DFT results

ωB97X-D3(BJ) predicts that gaseous P(NH2)(NHtBu)2 (name: aminobis(tert-butylamino)phosphine) has a shortest P-N distance (center to ligand) of 1.690 Å, a longest P-N distance (center to ligand) of 1.741 Å, a smallest N-P-N angle of 93 degrees and a largest N-P-N angle of 107 degrees.